Computed values

disodium peroxide (NaO) in P$\bar{6}$2m, -1.6% biaxial strain in the (11-20) plane; MACE-MPA-0 (machine-learned potential); ΔE vs. the undeformed cell 2.353 meV/atom; average in-plane stress (tensile positive) -1.827 GPa
AlB$_3$N$_2$P$_2$ in P3m1, +2.4% biaxial strain in the (0001) plane, other dimensions held; r²SCAN+D3(BJ) (remark: doubtful); ΔE vs. the undeformed cell 17.66 meV/atom
Sn$_2$Cu$_2$AuAg$_3$ in Amm2, -2.25% biaxial strain in the (001) plane, other dimensions held; DFT-PBEsol (remark: doubtful); ΔE vs. the undeformed cell 13.71 meV/atom
Ru$_2$Sr$_3$O$_5$Br$_2$ in I4/mmm, +1.5% biaxial strain in the (001) plane; PET-OMAD-S (machine-learned potential); ΔE vs. the undeformed cell 1.913 meV/atom; average in-plane stress (tensile positive) 1.087 GPa
stishovite (SiO2) in P42/mnm, +1.5% shear strain between [110] and [001]; BKS (force field); ΔE vs. the undeformed cell 1.473 meV/atom; shear stress τ 4.130 GPa
W$_2$SeTe$_3$, nanosheet, +1.5% uniaxial strain in its plane, at right angles to a shortest lattice vector; Stillinger-Weber (force field); ΔE vs. the undeformed cell 2.262 meV/atom; uniaxial membrane stress (negative in compression) 1.361 N/m
MgZnSi2N4 in Pc, +1.8% shear strain between [010] and [001]; PW91 (remark: doubtful: it includes the strain energy of another functional's geometry); ΔE vs. the undeformed cell 1.207 meV/atom
Ba2BiTaO6 in R-3, +2% uniaxial strain along [0001]; PET-OMat-S (machine-learned potential); ΔE vs. the undeformed cell 2.229 meV/atom; longitudinal stress in uniaxial tension (+) or compression (−) 2.119 GPa